First-principles data

When NaLaCu2P2 (P-3m1) is calculated with r²SCAN, the resistivity ρ at 300 K is 42.8 μΩ·cm.
When Cs3BN2 (#14) is calculated with r2SCAN+rVV10, the ρ_calc is 4.73 g/cc, the formation energy with respect to competing phases is -41 meV/atom and the E_coh is 3.62 eV per atom.
When titanite-type CaGe2O5 (#15) is calculated with r2SCAN+rVV10, the net spin moment is 0.00 μ_B/atom.
When Zr2SnO5 (P21/c) is calculated with r²SCAN, the mean atomic volume is 13.3 Å³/atom.
When LiZnVO4 (#4) is calculated with r²SCAN, the computed bandgap energy is 3.74 eV.
We ran r2SCAN+rVV10 on Hg3I (Fdd2) and found that its mean atomic volume is 31.2 Å³/atom.
When Ti2PoO6 (#162) is calculated with r²SCAN, the ρ_calc is 6.22 g/cc, the formation energy with respect to competing phases is 3 meV/atom and the E_coh is 5.75 eV per atom.
When HfTe2Se (#11) is calculated with r2SCAN+rVV10, the hyperbolic window width ΔE is 0.04 eV, the C*ab is 6, the lightness L* is 72, the CIELAB a* is -3, the b* (yellowness/blueness) is 5 and the minimum plasma frequency over polarization directions is 0.63 eV.
When NH4NO3 (#35) is calculated with HSE, the computed bandgap energy is 5.15 eV.
When Li3IrSi (R3m) is calculated with r²SCAN, the formation energy with respect to competing phases is -35 meV/atom and the density of states at the Fermi level is 0.31 per eV per atom.
When YIrSn (#189) is calculated with r2SCAN+rVV10, the net spin moment is 0.00 μ_B/atom.
We ran r²SCAN on BaNb2O6 (R3m) and found that its ion-clamped dielectric constant is 4.78, its lowest Γ-point optical vibrational wavenumber is 33 cm⁻¹, its maximum phonon frequency ω_max at Γ (with NAC) is 902 cm⁻¹ and its mean infrared-active phonon frequency is 51 cm⁻¹.